Calculated properties

formula & symmetry & case & theory & surface energy σ [J/m^2] \\
\hline
InCs$_4$I$_5$ & I4 & (1 1 2) surface plane & r2SCAN+rVV10 & 0.19 \\
MnLu$_2$Se$_4$ spinel & - & (3 1 1) surface plane & r2SCAN & 0.71 \\